formula	system	method	remark	defect-induced shift of the same atom's O K-edge onset [eV]	O K-edge absorption centroid shift relative to the same atom without the defect [eV]
amorphous InGaZnO₄	O atom (neighbours Ga at 1.85 Å (which has 4 O), Zn at 2.05 Å (4 O), Zn at 2.13 Å (5 O), In at 2.15 Å (5 O); 3.01 Å from the defect) at an O vacancy (charge 0; the missing O was bonded to 1 In, 1 Ga and 1 Zn; nearest metals Ga at 1.8 Å, In at 2.1 Å, Zn at 2.4 Å, Ga at 2.8 Å and Ga at 3.2 Å)	r2SCAN with a full core hole	such values missed their lab check; a learned potential made the glass; it may ionize in a larger cell	-0.04	0.00